The (100) face of BaPd2SbSn in No. 129 (7.0 Å thick) was studied in DFT-HSE06, where its D(E) averaged from about 0.2 eV below to about 0.2 eV above EF equals 0.519 states/eV per atom. AgBa2Si in No. 160 was studied in DFT-PBEsol, where its atomic volume equals 38.9 Å³/atom. Within MACE-MPA-0 (machine-learned potential), BaGa2Si2 in No. 63 is found to have an enthalpy of formation of -0.31 eV atom⁻¹. The (100) face of TeZn in No. 136 (11.1 Å thick) was studied in vdW-DF2 (remark: doubtful: it includes the strain energy of another functional's geometry), where its E_surf equals 0.14 J/m^2. Measurements on TeZn (F-43m) find a surface energy of 0.56 J/m² ((110) face, fracture energy, fracture experiments). A neutral Vac_In center (next to 3 Ca, 6 In and 3 Pd) in CaIn4Pd in No. 11 (24-atom simulation cell) was studied in DFT-PBEsol, where its D(E) averaged from about 0.4 eV below to about 0.4 eV above EF equals 0.434 states/eV per atom. Within DFT-r2SCAN, Zn substituting for In in Sc3AuIn2 in P4/mmm (1 in 8) is found to have a ΔE_sub of 0.31 eV. Within r2SCAN+rVV10, PbSSeSn in No. 6 is found to have an electron effective mass m* of 0.21 m0. Within DFT-r2SCAN, MnCo2Ge in Fm-3m is found to have a D(E) averaged from about 0.4 eV below to about 0.4 eV above EF of 0.385 states/eV per atom, a spin polarization near the Fermi level of 56.76 % and a maximum site-projected spin moment of 3.242 μB. As measured, MnCo2Ge (Fm-3m) has an ordered moment of 3.61 μB (for Mn, spin moment, neutron scattering). A neutral Se_S center in HgSSe2Zn2 in No. 119 (30-atom cell, μi = μi(pure element)) was studied in DFT-HSE06 (remark: doubtful: it includes the strain energy of another functional's geometry), where its E_form equals 0.09 eV. The (010) face of Al3As2In2P3 in No. 44 (8.1 Å thick) was studied in DFT (LDA) (remark: doubtful: it includes the strain energy of another functional's geometry), where its E_surf equals 0.88 J/m^2. CaPtPdIn in F-43m was studied in DFT-r2SCAN, where its atomic volume equals 18.9 Å³/atom. Within SevenNet-l3i5 (machine-learned potential), Ti2Ni2GaBi in I-42d is found to have an elastic modulus C44 of 18.49 GPa, a highest Γ-point phonon frequency of the simulation cell of 269.1 cm^-1, a ν_VRH of 0.385, a longitudinal sound speed in the polycrystalline material of 4.301 km/s, an isotropic aggregate VS of 1.860 km/s and a Debye temperature from elastic wave velocities of 241.9 K. Within DFT-HSE06, the (100) face of As2GaNi7 in No. 139 (7.2 Å thick) (remark: doubtful: it includes the strain energy of another functional's geometry) is found to have an E_surf of 1.63 J/m^2. Within PET-OMat-S (machine-learned potential), Zn3Cd3S2SeTe3 in Cm is found to have an enthalpy of formation of -0.55 eV atom⁻¹. Within DFT-PBEsol, a La_Y center in Ag5MgY2 in No. 139 (1 of 8 replaced) is found to have a ΔE_sub of 0.43 eV. A Sc_Zr center in YZnZr in No. 63 (1 of 12 replaced) was studied in vdW-DF-cx (remark: doubtful: it includes the strain energy of another functional's geometry), where its ΔE_sub equals -0.20 eV.